First-principles data

Compound & Theory & Remark & Result \\
\hline
CH2NC* → CH2* + CN* on Al/Rh-terminated RhAl(110) & rev-vdW-DF2 & this method missed its lab check & activation energy from the adsorbed reactant 0.68 eV \\
loss of one ligand from Al(N(CH3)2)3* to form Al(N(CH3)2)2* and N(CH3)2* on aluminum/iridium-terminated IrAl(110) & optB88-vdW//rev-vdW-DF2 & the same calculation in rev-vdW-DF2 missed its lab check & activation energy from the adsorbed reactant 0.97 eV; TS energy vs. gas-phase reactant -2.17 eV \\